Calculated properties

low-density a-InGaZnO4 model with ρ = 5.53 g·cm⁻³, O atom (bonded to 1 In and 2 Ga; 3.66 Å from the defect) at an O vacancy (charge 0; the missing O was bonded to 2 In and 1 Zn; nearest metals In at 1.6 Å, In at 1.9 Å, Zn at 3.4 Å, Zn at 3.4 Å and Zn at 3.5 Å) by LAK on r2SCAN geometries (remark: such values missed their lab check; a learned potential made the glass) -> ¹⁷O NMR quadrupolar coupling parameter C_Q 5.18 MHz